- triclinic GeSi9Sn2 (P1, No. 1), Al_Sn center (next to 2 Ge and 2 Si), 1/4 substitution: SCAN calculated gap between filled and empty levels 0.000 eV
- trigonal intermetallic Pt2In3 (P-3m1, No. 164), Ir_Pt center, 1/12 substitution: SevenNet-l3i5 (machine-learned potential) substitution energy 0.8 eV